DFT results

Q: What does MS2 give for a sheet of SnSSe (remark: doubtful)?
A: The EA is 5.2 eV.

Task: estimate the LDA result for an atomically thin sheet of HgPbSe2 (+0.75% biaxial strain in its plane).
Answer: EA 5.5 eV

Q: What does HSE06 give for an atomically thin sheet of TiHfS2Se2 (remark: doubtful: the step to a band edge, which was taken from another method's bands, may not hold here)?
A: The EA is 5.2 eV.

Q: What does PBE give for an atomically thin sheet of GaTe (gallium monotelluride)?
A: The EA is 3.9 eV.